Task: estimate the DFT-LDA result for a (11-20)-oriented surface of ordered Mg0.5Hg0.5S (space group #160) (4.1 Å thick).
Answer: mean nearest-neighbor separation 2.362 Å, height difference between the highest and lowest nuclei in the film 2.045 Å and min. internuclear distance 2.348 Å